Computed values

Calculations on a (01-1)-oriented surface of AgSn8W7O32 (P1) with r2SCAN yield an E_surf of 0.41 J m⁻². With r2SCAN+rVV10, we obtain for the (101) surface of CaNbO3 (Pnma) an E_surf of 1.54 J m⁻². With r2SCAN, we obtain for the (101) surface of KZnPO4 (P21) an E_surf of 0.53 J m⁻². With r2SCAN+rVV10, we obtain for a (0001)-oriented surface of InGe2SbTe5 (P3m1) an E_surf of 0.17 J m⁻². With r2SCAN, we obtain for a (21-31)-oriented surface of α-rhombohedral boron an E_surf of 2.49 J m⁻². With r2SCAN, we obtain for a (10-17)-oriented surface of Ca7PdF16 (R-3m) an E_surf of 0.59 J m⁻². With r2SCAN, we obtain for a (310)-oriented surface of cubic perovskite PTO an E_surf of 0.91 J m⁻². Calculations on a (110)-oriented surface of L12 VIr3 with PBEsol yield an E_surf of 3.49 J m⁻². With r2SCAN, we obtain for a (113)-oriented surface of NbPd6In (P4/mmm) an E_surf of 1.69 J m⁻². With r2SCAN, we obtain for the (112) surface of TaPd6Ag (P4/mmm) an E_surf of 1.58 J m⁻². Calculations on a (101)-oriented surface of CdGaBO4 (I-4) with r2SCAN (remark: may be polar) yield an E_surf of 1.29 J m⁻². Calculations on a (321)-oriented surface of CaZn11 (I4_1/amd) with r2SCAN yield an E_surf of 1.11 J m⁻². Calculations on a (-111)-oriented surface of CuNiSe2 (P-1) with r2SCAN yield an E_surf of 0.50 J m⁻². Calculations on a (20-1)-oriented surface of VReO4 (C2/m) with r2SCAN yield an E_surf of 1.08 J m⁻². Calculations on a (0001)-oriented surface of Lu4SnN3 (P6_3/mmc) with r2SCAN yield an E_surf of 1.87 J m⁻². With r2SCAN+rVV10, we obtain for a (201)-oriented surface of Au2TlBi4 (P4_2/mnm) (remark: perhaps lowered by a distortion) an E_surf of 0.46 J m⁻². Calculations on the (11-20) surface of Fe5Ge (P-3m1) with r2SCAN yield an E_surf of 2.03 J m⁻². With r2SCAN+rVV10, we obtain for a (10-11)-oriented surface of KScS2 (R-3m) an E_surf of 0.68 J m⁻². With r2SCAN, we obtain for the (02-21) surface of YMgCu10 (R3m) an E_surf of 1.52 J m⁻². With r2SCAN+rVV10, we obtain for a (011)-oriented surface of ZnAu2F8 (P2_1/c) an E_surf of 0.40 J m⁻². Calculations on a (102)-oriented surface of Ta5GeSi2 (I4/mcm) with r2SCAN yield an E_surf of 2.58 J m⁻². With r2SCAN, we obtain for a (211)-oriented surface of LaAl3 (lanthanum trialuminide) (Pm-3m) an E_surf of 0.42 J m⁻². Calculations on the (01-12) surface of La2AgIn3 (P3m1) with r2SCAN yield an E_surf of 0.89 J m⁻². With r2SCAN, we obtain for a (20-1)-oriented surface of Ag2SnTe3 (Cc) an E_surf of 0.32 J m⁻².